Q: What does r²SCAN+rVV10 give for InGaAs2 (112) (P-4m2) [zincblende (110)] covered by WSe2 (0001) (P6_3/mmc)?
A: The interfacial work of separation is 0.258 J m⁻², the minimum atom–atom distance between film and substrate is 3.40 Å and the potential step due to the interface dipole is -0.0508 eV.

Task: estimate the r²SCAN+rVV10 with HSE06 band edges result for the Cu3Au (100) (Pm-3m)/BeAl2O4 (101) (Pnma) interface, lattice match 2 (remark: this method failed a lab check: a barrier's change between two metals on one substrate).
Answer: Φ_Bn 4.36 eV and Φ_Bp 4.04 eV

Task: estimate the r²SCAN+rVV10 result for a film of Pb (111) on CaF2 (111) (remark: this method failed a lab check: a work of adhesion's change between two substrates).
Answer: interfacial work of separation 0.280 J m⁻², effective work of adhesion min(W_sep, 2γ_metal) 0.282 J m⁻² and contact angle 113 °

Task: estimate the r²SCAN+rVV10 result for KMnF3 (100) (Pm-3m) covered by FeAl3Si2 (001) (Pbcn).
Answer: minimum atom–atom distance between film and substrate 1.79 Å and potential step due to the interface dipole 0.196 eV

Q: What does r²SCAN+rVV10 give for Fm-3m ScSb(100) on I41/a BaMoO4(001)?
A: The minimum atom–atom distance between film and substrate is 2.12 Å and the potential step due to the interface dipole is 1.10 eV.

Q: What does r²SCAN+rVV10 give for Ge2Sb2Te5 (0001) (P-3m1) covered by GaGeTe (0001) (R-3m)?
A: The interfacial work of separation is 0.283 J m⁻², the minimum atom–atom distance between film and substrate is 4.02 Å and the potential step due to the interface dipole is -0.00680 eV.

Task: estimate the r²SCAN+rVV10 result for Cu2O (110) (Pn-3m) covered by SnF3 (100) (Fm-3m), lattice match 3.
Answer: interfacial work of separation 0.265 J m⁻², minimum atom–atom distance between film and substrate 1.90 Å and potential step due to the interface dipole 0.511 eV

Q: What does r²SCAN+rVV10 give for Pm-3m LaPd3(111) on 4H SiC(10-10) (remark: this method failed a lab check: work of separation)?
A: The interfacial work of separation is 2.85 J m⁻².